| Compound | Case | Functional | Remark | Total in-plane IR intensity per cell (both components added) [km/mol] |
|---|---|---|---|---|
| α-cristobalite SiO2(101) surface with 4.9 single silanol groups per nm² | band of the twist of CH2 bonded to two C (mixed with the bend of CH bonded to two C and Ir; the lower in wavenumber of 2 such; one mode per cell) at the reacting site after the step O-H* + Ir(MeCp)(chd) → O-Ir(chd)* + MeCpH (chd = 1,3-cyclohexadiene), 1.6 nm² cell | GGA-PBEsol | not checked against measurements; the product may have lower forms; rough, from few k-points | 24 |